r²SCAN gives Ba4 Ir1 O8 [P3121] a ΔHf of -2.2 eV atom⁻¹.

the RPA on the volume (on r²SCAN's orbitals) predicts that SrCdHf2O6 [Pmn21] has a RPA equilibrium volume of 12.94 A^3/atom.

r²SCAN+rVV10 predicts that NiSi2S5 [Cmcm] has a ΔHf of -0.6 eV atom⁻¹.

r²SCAN+U predicts that Fe1 Hf1 Ni1 O5 [Pca21] has a ΔHf of -2.3 eV atom⁻¹.

r²SCAN predicts that VFeRuSi [F-43m] has a ΔHf of -0.5 eV atom⁻¹.

r²SCAN+rVV10 gives Hf1 Nb1 Se4 [P3m1] a ΔHf of -1.2 eV atom⁻¹.

G0W0@r²SCAN, before the exciton predicts that trilithium niobate (Li3NbO4) [P4122] has a calculated G₀W₀ quasiparticle gap (excitonic effects neglected) of 6.16 eV.

r²SCAN+rVV10 predicts that Ge1 Mn2 Se5 [P-3m1] (remark: the magnetic order is undecided) has a net spin moment of 1.0 Bohr magnetons per atom.

r²SCAN predicts that the (310) surface of Bi2SiO5 [Cmc21] has an ionization potential of 6.1 eV.

HSE predicts that Se8 Zr5 [Cm] has a calculated bandgap energy of 0.0 eV.

r²SCAN gives Ge1 O3 Pt1 [R-3] a ΔHf of -1.1 eV atom⁻¹.

r²SCAN predicts that Ni1 Sb1 V1 [P63/mmc] has an average volume per atom of 15 A^3/atom.

r²SCAN gives Co1 Fe1 Ge2 [Cmmm] a calculated bandgap energy of 0.0 eV.

vdW-DF3-opt2 gives Ge2As2Te5 [P-3m1] a crystal density of 6.28 g/cm³ and a decomposition energy (negative if stable) of 11 meV per atom. Measurements on it find a density of 6.3 g/cm³ (trigonal, X-ray density).

r²SCAN predicts that B1 Hf4 Ni1 [C2/m] has a net spin moment of 0.0 Bohr magnetons per atom.

GGA-PBEsol predicts that ZrReN2 [Pnma] has a net spin moment of 0.0 Bohr magnetons per atom.

r²SCAN predicts that B1 S5 Sr1 W1 [P21/c] has a ΔHf of -1.1 eV atom⁻¹.

r²SCAN predicts that MnPd [P21/c] has a net spin moment of 0.0 Bohr magnetons per atom.

the relaxation of a second structure type (r²SCAN+rVV10) gives zinc-blende magnesium telluride a change in DFT band gap on transformation to the rock-salt structure of -2.12 eV and a volume difference of the rock-salt polymorph relative to the original structure of -22.1 %.

r²SCAN+rVV10 predicts that Ni1 Sb5 V3 [P21] has a net spin moment of 0.0 Bohr magnetons per atom.

r²SCAN predicts that SrCaLu2O5 [P21/m] has a net spin moment of 0.0 Bohr magnetons per atom.

HSE predicts that Ba2LaTaO6 [Fm-3m] has a calculated bandgap energy of 5.0 eV.

r²SCAN predicts that Ca1 Co1 Te4 Zn2 [P3m1] has a largest site-resolved magnetic moment of 2.05 Bohr magnetons and an abs(P(EF)) of 19 %.

diffusion Monte Carlo on cohesion (with LDA's fixed nodes) gives C2 Na1 O2 [P21/c] a diffusion Monte Carlo cohesive energy of 5.38 eV atom⁻¹.